Compound	Case	Functional	Remark	¹⁷O NMR quadrupolar coupling parameter C_Q [MHz]
a-InGaZnO₄ (cooling rate 270 K/ps)	O atom (bonded to 3 In and 1 Zn at 1.97 to 2.21 Å), pristine, quenched model 7	LAK on r2SCAN geometries	such values missed their lab check; a learned potential made the glass	1.92